Simulation summary

Calculations on CdRb$_4$P$_2$ (space group R-3m) with DFT (PBEsol) yield an effective mass of electrons of 0.26 m₀.

Calculations on Pb5SnS5Se (space group P3m1) (+3.6% biaxial strain in the (0001) plane, other dimensions held) with PET-MAD-S 1.6 (machine-learned potential) yield an E$_{strain}$ of 24.27 meV/atom and a mean in-plane stress σ$_∥$ (positive = tensile) of 3.743 GPa.

With DFT (PBEsol), we obtain for Ruddlesden-Popper RuBa$_2$O$_4$ an E$_f$ of -2.1 eV atom⁻¹.

With hybrid DFT (HSE06), we obtain for ZnBa (space group R-3m) a calculated E$_g$ of 0.0 eV.